r²SCAN predicts that CoW2B2 (No. 71) has a calculated density of 14.65 g/cm3, a formation energy ΔE_cp relative to the most competing phases of -17 meV/atom, a cohesive energy per atom of 7.03 eV atom⁻¹ and a DOS(E_F) of 0.47 per eV per atom.

HSE06 with spin-orbit coupling where it matters, averaged at 300 K, over all directions gives In2GeTe (No. 122) an average hole effective mass (HSE06) of 0.39 m₀.